one-shot HSE06 on r2SCAN+rVV10 orbitals and geometries gives a (0001) slab in vacuum with 6 cation layers cleaved from bulk wurtzite AlN (space group P6_3mc) (2×2 supercell, 2 F⁻ adsorbed on the positive surface and as many H⁺ on the negative surface per 33 Å² cell) (remark: not checked against measurements; sensitive to the arrangement of H; the k-mesh can miss a band edge) an ionisation energy (polarization's positive face) of 6.14 eV, an ionisation energy (polarization's negative face) of 5.64 eV, an electron affinity (polarization's positive face) of 4.29 eV, an electron affinity (polarization's negative face) of 3.78 eV and a calculated band gap (counting any surface states) of 1.9 eV.

r2SCAN-D4//ωB97X-D3(BJ) gives the gas-phase dissociative electron attachment e⁻ + MoCl2(PMe3)2 → MoCl(PMe3)2 + Cl⁻ (remark: not checked against measurements; a ground state's spin is unsure) a thermochemical threshold energy at 0 K of 1.02 eV.

r2SCAN ΔSCF on r2SCAN+rVV10 geometries predicts that a C atom (in C3H6O2; bonded to 3 H and C) of reacted EtCOOH (inserted into a surface Si-Si bond) on H-terminated Si(100)-(2×1) (one H per dimer atom) (adsorbed at an areal density of 0.85/nm²) (remark: other products may be lower) has a core-level C 1s binding energy (from the vacuum level of the adsorbate-free surface, calibrated to one measured line) of 289.98 eV.

optB88-vdW//rev-vdW-DF2 gives the reaction cyclo[CH2CH2CH2CHCH]* → cyclo[CH2CH2CHCHCH]* + H* on Si-terminated NbSi2(10-12) (remark: the same calculation in rev-vdW-DF2 missed its lab check; the barrier may be too low, as DFT didn't follow the whole path) an activation barrier from the adsorbed reactant of 0.84 eV and an energy of the transition state relative to the gas-phase reactant of -0.24 eV.